Compound  Symmetry  System  Theory  Remark  Result
Ga5Al2As5Sb2  P1  -  TASK  -  calculated max. energy gap near EF 1.546 eV; calculated energy gap between occupied and unoccupied states 1.546 eV
Mg3Y3PtGa2  P31m  neutral Y-site vacancy, 27-atom supercell  LDA  -  D(E) averaged from about 0.4 eV below to about 0.4 eV above EF 0.778 states/eV per atom
ordered Sn0.5Si3.5Ge3C  Imm2  neutral Si-on-Ge antisite defect (site 1 of 3), 32-atom supercell  PBEsol  -  D(E) averaged from about 0.4 eV below to about 0.4 eV above EF 0.229 states/eV per atom
Hf2TiN2(001)  C2/m  t_film = 11.3 Å  PBEsol  -  D(E) averaged from about 0.2 eV below to about 0.2 eV above EF 0.584 states/eV per atom
TaAgS2(10-10)  P63/mmc  t_film = 5.7 Å  r2SCAN+D3(BJ)-ATM  doubtful: it includes the strain energy of another functional's geometry  surface energy 1.21 J/m²
CrFe4Rh  F-43m  substitutional Au on the Rh site, 1 of 4 replaced  rMGGAC  -  D(E) averaged from about 0.4 eV below to about 0.4 eV above EF 0.908 states/eV per atom; spin polarisation of the electronic states near the Fermi level 21.39 %; largest local magnetic moment (spin contribution) 3.102 μB
Ba3MgGe2(100)  Ibam  t_film = 11.5 Å  HSE06  -  work function 2.66 eV
Cu8Zn2GaGe  P-1  -  MACE-MPA-0 (machine-learned potential)  -  volume 12.9 Å^3/atom
D022 VAl3  I4/mmm  substitutional Sc on the vanadium site, 1 of 9 replaced  MS-PBEl  -  substitution energy 0.41 eV
Cs3SnBi3  P1  -  PBEsol  doubtful: it relaxed to a cell whose proportions differ from the given one's by over 8%  volume 46.2 Å^3/atom
Ba2Rh5Ge4  Fmmm  neutral Ba self-interstitial, 33-atom supercell  HSE12s  -  D(E) averaged from about 0.4 eV below to about 0.4 eV above EF 0.274 states/eV per atom
Ti8Ta(110)  I4/mmm  t_film = 6.1 Å  EAM (force field)  -  surface energy 1.28 J/m²
Ta2ZnCl6  C2/m  -  r2SCAN+D3(BJ)  -  density 5.827 g/cm^3; average distance from each atom to its closest neighbor 2.445 Å; cell parameter a 13.95 Å; b-axis lattice constant 3.290 Å; lattice constant c 8.414 Å; cell angle beta (conventional cell) 109.2 degrees
NiAg2Cu2Al5  Cm  -  PBEsol+DMFT  -  long-time d-shell moment in the paramagnet (maximum over sites) 0.000 μB; largest instantaneous d-shell moment m_inst 0.927 μB; mass enhancement m*/m 1.027
Ag2Cu  P4/nmm  Pb substituting for Ag (13-fold site), 1 in 16  r2SCAN  -  cell parameter a 2.950 Å; lattice constant c 10.86 Å; average nearest-neighbor distance at the 13-coordinate dopant site 2.927 Å; lattice volume change on a per-atom basis 2.695 %
Sr5TaSb3O15  P3m1  -  PBEsol  -  E_f -2.43 eV atom⁻¹